Calculated properties

crystal	symmetry	case	theory	result
HfZr5C4 (hafnium zirconium carbide)	C2/m, no. 12	(100) surface plane, 6.9 Å thick	DFT (PBEsol)	electron work function 3.30 eV
La-Mn-Ir compound La2MnIr3	R-3m, no. 166	-	r²SCAN+rVV10	average DOS within approximately ±0.4 eV of the Fermi level 0.639 states/eV per atom; spin polarisation near the Fermi level -7.31 %; maximum local spin moment 3.656 μB
Co-Ni-Cu compound CoNiCu2	P3m1, no. 156	(11-20) surface plane, 5.0 Å thick	HSE06 hybrid DFT	average DOS within approximately ±0.2 eV of the Fermi level 0.295 states/eV per atom; spin polarisation near the Fermi level 12.03 %; maximum local spin moment 2.182 μB
indium(II) iodide	Pnna, no. 52	(001) surface plane, 16.6 Å thick	HSE06 hybrid DFT	E_surf 0.02 J/m^2